According to PBEsol, with HSE06's band energies, CdSiAsP in Cc (carriers: holes) has a hole mobility along the highest-mobility axis (full matrix elements) of 830 cm²/Vs, a product of the hole mobility and the 3/2 power of the relative DOS effective mass of 110 cm²/Vs, a momentum relaxation time τ_m for holes of 88 fs, a magnitude of the Seebeck coefficient at a hole concentration of 10¹⁸ cm⁻³ in that model of 330 uV/K, an acoustic-phonon contribution to the hole resistivity, to the nearest 5% of 10 % and a hole DOS effective mass from the HSE06 band structure of 0.38 m0.
According to PBEsol, with HSE06's band energies, Ga₂AlN₃ in Cmc2₁ (carriers: holes) has a hole mobility along the highest-mobility axis (full matrix elements) of 42 cm²/Vs, a product of the hole mobility and the 3/2 power of the relative DOS effective mass of 160 cm²/Vs, a momentum relaxation time τ_m for holes of 40 fs, a magnitude of the Seebeck coefficient at a hole concentration of 10¹⁸ cm⁻³ in that model of 600 uV/K, an acoustic-phonon contribution to the hole resistivity, to the nearest 5% of 40 % and a hole DOS effective mass from the HSE06 band structure of 2.51 m0.
According to PBEsol, with HSE06's band energies, InSbS₃ in Pnma (remark: not converged) has a hole mobility along the highest-mobility axis (full matrix elements) of 25 cm²/Vs.
According to PBEsol, with HSE06's band energies, Mg₂CdSe₃ in Cmc2₁ (carriers: holes) has a hole mobility along the highest-mobility axis (full matrix elements) of 21 cm²/Vs, a product of the hole mobility and the 3/2 power of the relative DOS effective mass of 46 cm²/Vs, a momentum relaxation time τ_m for holes of 15 fs, a magnitude of the Seebeck coefficient at a hole concentration of 10¹⁸ cm⁻³ in that model of 530 uV/K, an acoustic-phonon contribution to the hole resistivity, to the nearest 5% of 10 % and a hole DOS effective mass from the HSE06 band structure of 1.74 m0.
According to PBEsol, with HSE06's band energies, chalcopyrite ZnGeP2 in I-42d (carriers: holes) has a hole mobility along the highest-mobility axis (full matrix elements) of 550 cm²/Vs, a hole mobility perpendicular to the c axis in a tetragonal, trigonal or hexagonal crystal of 440 cm²/Vs, a c-axis hole mobility (tetragonal, trigonal or hexagonal crystal) of 550 cm²/Vs, a product of the hole mobility and the 3/2 power of the relative DOS effective mass of 160 cm²/Vs, a momentum relaxation time τ_m for holes of 120 fs and a magnitude of the Seebeck coefficient at a hole concentration of 10¹⁸ cm⁻³ in that model of 370 uV/K.
At the PBEsol, with HSE06's band energies level, RuSbS in P21/c shows a hole mobility along the highest-mobility axis (full matrix elements) of 260 cm²/Vs, a magnitude of the Seebeck coefficient at a hole concentration of 10¹⁸ cm⁻³ in that model of 450 uV/K, a hole DOS effective mass from the HSE06 band structure of 1.09 m0, an electron weighted mobility μ_w (mobility × DOS mass^(3/2)) of 58 cm²/Vs, a product of the hole mobility and the 3/2 power of the relative DOS effective mass of 190 cm²/Vs and an ambipolar electron-hole mobility of 34.2 cm²/Vs.